crystal	space group	functional	volume per atom [Å³ per atom]
RbCaScBr6	P-31c	r2SCAN+rVV10	35.8
YHfCu6	Pmm2	r2SCAN meta-GGA	15.0
LaZrFe10	Pmmm	r2SCAN meta-GGA	14.8
CsK2BO3	Pmmn	r2SCAN meta-GGA	18.3
InIr3Te5	P2/m	r2SCAN meta-GGA	23.6
Ta3IrN	Cmcm	r2SCAN meta-GGA	14.5
NaCrAsO	Pmma	r2SCAN meta-GGA	17.0
La3CuN3	P4/mmm	r2SCAN meta-GGA	17.7
ZrMnPt6	P4/mmm	r2SCAN meta-GGA	15.6
Rb2PuI2Cl4	C2/m	r2SCAN+rVV10	35.4
Rb2Cu2ZrTe4	C222	r2SCAN+rVV10	31.2
YCo2SiP	I4mm	r2SCAN meta-GGA	14.1
Sc3SbN2	P63/mmc	r2SCAN meta-GGA	14.9
CaPd6Sn6	Immm	r2SCAN meta-GGA	19.4
YNiP	P-6m2	r2SCAN meta-GGA	16.8
AgHfTeO6	C2/c	r2SCAN meta-GGA	13.3